Formula, Space group, Theory, Lowest optical phonon at the zone centre (negative if imaginary) [cm⁻¹]
La8In6AlTl, Fmm2, PET-MAD-S 1.6 (machine-learned potential), 31.16